Within DFT (PBE), cubic Hf3Ge in Pm-3n is found to have a density of 12.50 g/cm³, a mean distance to the nearest neighbour of 2.803 Å, a lattice constant a of 5.446 Å and a mean distance from the Hf site to its 14 nearest neighbours of 3.164 Å. Within DFT (PBEsol), tetragonal LiSbS2 in P4/mmm is found to have a density of 4.121 g/cm³, a mean distance to the nearest neighbour of 2.616 Å, a lattice constant a of 3.854 Å, a lattice constant c of 5.232 Å and a shortest distance from Li to another atom of 2.616 Å. InBN2 in P-4m2 was studied in DFT (PBE), where its density equals 6.256 g/cm³, its mean distance to the nearest neighbour equals 1.793 Å, its lattice constant a equals 2.946 Å, its lattice constant c equals 4.700 Å and its mean distance from the B site to its 4 nearest neighbours equals 1.679 Å. Within DFT (PBEsol), Zn4S2SeTe in P3m1 (P3m1 order with 10% unlike pairs) is found to have a density of 5.012 g/cm³, a mean distance to the nearest neighbour of 2.391 Å, a lattice constant a of 3.957 Å and a lattice constant c of 26.00 Å. trigonal Li2CuBr3 in P-3m1 was studied in DFT (PBEsol), where its density equals 4.504 g/cm³, its mean distance to the nearest neighbour equals 2.675 Å, its lattice constant a equals 3.822 Å, its lattice constant c equals 9.239 Å and its mean distance from the Li site to its 6 nearest neighbours equals 2.713 Å. Within PBE+D3(BJ), hexagonal NbSnS4 in P-6m2 is found to have a density of 4.701 g/cm³, a mean distance to the nearest neighbour of 2.537 Å, a lattice constant a of 3.442 Å, a lattice constant c of 11.70 Å and a mean distance from the Nb site to its 6 nearest neighbours of 2.499 Å. Within DFT (PBE), trigonal YLaAl2O6 in P-3m1 is found to have a density of 4.871 g/cm³, a mean distance to the nearest neighbour of 1.959 Å, a lattice constant a of 3.611 Å, a lattice constant c of 11.40 Å and a mean distance from the La site to its 6 nearest neighbours of 2.380 Å. Within DFT (PBE), trigonal Ge7Sn in P3m1 is found to have a density of 5.124 g/cm³, a mean distance to the nearest neighbour of 2.516 Å, a lattice constant a of 4.149 Å, a lattice constant c of 13.63 Å and a mean distance from the Sn site to its 4 nearest neighbours of 2.625 Å.